{"formula": "S in place of Al at the coincident-lattice interface between the Al-terminated (001) face of θ-CuAl2 and the N-terminated (0001) face of WC-type TaN", "case": "substituting for Al 2.3 Å from the interface plane, one solute atom per 1.08 nm², matched at 3:15 surface cells, rotated by 15°, TaN strained by 0.1% and -3.7%", "xc": "r²SCAN", "remark": "not checked against measurements; an idealized interface, with no sites tried inside the TaN", "segregation energy relative to a substitutional site in bulk CuAl2 (negative = favorable segregation) [eV]": -0.75}
{"formula": "Pd occupying Al sites at the (211) twin boundary of θ-CuAl2", "case": "substituting for Al 0.7 Å from the boundary plane, one solute atom per 0.74 nm²", "xc": "r²SCAN", "remark": "not checked against measurements", "segregation energy relative to a substitutional site in bulk CuAl2 (negative = favorable segregation) [eV]": -0.68}